According to LDA (charged gate), CN|Si1Ge1Si1|F at −2.1% strain with 20×10¹² electrons per cm² has a gate voltage of -1.84 V and a capacitance-equivalent thickness of 1.68 nm.